According to r²SCAN+rVV10//rev-vdW-DF2, CH3O adsorbed on Ir(211) precovered with 1.6 (MeCp) per nm² (1.82 nm² cell) (remark: the same calculation in rev-vdW-DF2 missed its lab check on clean surfaces) has a formation energy (gas-phase references: CH$_4$, H$_2$O, H$_2$) of 0.35 eV. According to r²SCAN+rVV10//rev-vdW-DF2, CH$_3$CHOH adsorbed on the Rh(111) surface precovered with 3.0 × 10^14 CH$_2$CHCH$_2$/cm² (1.01 nm² of surface per periodic cell) (remark: the same calculation in rev-vdW-DF2 missed its lab check on clean surfaces; the slab's lower magnetic state isn't used) has a formation energy (gas-phase references: CH$_4$, H$_2$O, H$_2$) of 1.80 eV and a change in adsorption energy relative to the clean surface (positive = weaker binding) of 0.50 eV. According to RPBE//rev-vdW-DF2, OOH adsorbate on Ru(0001) with a preadsorbed chd density of 1.9 nm⁻² (1.59 nm² cell, chd: 1,3-cyclohexadiene) (remark: the same calculation in rev-vdW-DF2 missed its lab check on clean surfaces; an adsorbed state may be short-lived) has a formation energy relative to H$_2$O(g) and H$_2$(g) of 3.39 eV.